Simulation summary

trigonal Ca2Au2PSb (space group P3m1), Te_Sb defect, 1 in 9; SOGGA11 (remark: doubtful: it includes the strain energy of another functional's geometry); substitution energy: 0.46 eV